Y4Sc3(101) surface (space group I4/mmm, #139) (t_film = 6.8 Å) was studied in HSE06 hybrid DFT, where its work function equals 3.2 eV.
Within r2SCAN+rVV10+SOC, Zr2In(11-20) surface (space group P6_3/mmc, #194) (t_film = 10.0 Å) is found to have a work function of 4.2 eV.
Within r2SCAN meta-GGA, Cu3Au-type Pd3Sn(311) surface (t_film = 3.6 Å) is found to have a work function of 4.8 eV.
Within DFT (PBEsol), Mg3Ga(111) surface (space group Pm-3m, #221) (t_film = 12.4 Å) is found to have a work function of 3.8 eV.
A (101) thin film of Ta4PtNi (approximately 8 Å thick, with Co on the outermost Ni sites) was studied in r2SCAN meta-GGA, where its work function equals 4.4 eV.
MoSn5(100) surface (space group I4/mcm, #140) (t_film = 7.1 Å) was studied in DFT (PBEsol), where its work function equals 4.4 eV.
Within r2SCAN meta-GGA, a (101) thin film of Ti2WSi2 (about 11 Å thick, orientation given in the ordered crystal's axes, with niobium in place of the outermost titanium) is found to have a work function of 4.0 eV.
Within DFT (PBEsol), Sr2PdGe2(010) surface (space group C2/m, #12) (t_film = 6.6 Å) is found to have a work function of 3.4 eV.
CoCu2Al4(001) surface (space group C2/m, #12) (t_film = 8.0 Å) was studied in r2SCAN meta-GGA, where its work function equals 4.0 eV.
A sheet of NbTi2Sn2S10 (space group C2/m) (2 layers) was studied in r2SCAN+SOC (remark: doubtful: the cells may differ in a second way, such as a distortion that only some of them made, so their differences needn't come from the stated change), where its work function equals 5.9 eV.
The (110) surface of MnRu5Al4 (space group P4/mmm) (8.4 Å film) was studied in DFT-LDA, where its work function equals 4.8 eV.
Within r2SCAN meta-GGA, Au4Cu(100) surface (space group I4/m, #87) (t_film = 12.8 Å) is found to have a work function of 5.0 eV.